Simulation summary

We ran GGA-PBEsol on Hg3SeTe2 (11-20) (No. 156) (film 4.5 angstroms in thickness) and found that its electron affinity is 3.86 eV. We ran r²SCAN on a free-standing 2D crystal of NiClBr (No. 160) (1 ML) (remark: doubtful) and found that its electron affinity is 4.74 eV.